First-principles data

At the r2SCAN+rVV10 level, C22H36N2O8S2 in #2 shows a hole effective mass at 21 degrees from the direction perpendicular to the bc plane of 7.5 m0 and a hole effective mass at 19° from the b axis of 12 m0.